First-principles data

When the (30-32) twin boundary in WC-type TaN is calculated with r2SCAN + Landauer transport (remark: this method missed its lab check on pure metals' clean boundaries; a lower structure may exist; sensitive to the cell, as the crystal has few channels), the resistance-area product is 120 fΩ m², the average electron reflection coefficient is 79.6 % and the areal Landauer conductance is 0.006624 ×10¹⁵ S/m².